In<sub>2</sub>PSb (No. 160), at 8 GPa / PBEsol / density of states within about 0.2 eV of the Fermi level 0.036 states/eV per atom
TaNiAl<sub>2</sub> (No. 139) / PET-OMat-S (machine-learned potential) (remark: without LO-TO splitting) / highest zone-center phonon 314 cm⁻¹
Ge<sub>2</sub>Sc<sub>2</sub>O<sub>5</sub> (No. 164) / rev-vdW-DF2 / electron effective mass 0.63 electron masses
Zn<sub>2</sub>MgWO<sub>6</sub> (No. 87) / r²SCAN (remark: without LO-TO splitting) / highest zone-center phonon 996 cm⁻¹
La2ScAlS6 (P4/mmm) / r²SCAN / formation energy -1.9 eV per atom
InGa<sub>5</sub>As<sub>3</sub>Sb<sub>3</sub> (No. 8) / rSCAN (remark: doubtful: it includes the strain energy of another functional's geometry) / formation energy -0.3 eV per atom
GeSi<sub>2</sub>O<sub>6</sub> (No. 5), (001)-plane biaxial strain: +3% / HSEsol / calculated smallest direct gap 6.515 eV
CdCl<sub>2</sub>, 2D sheet / PBE / calculated band gap 3.9 eV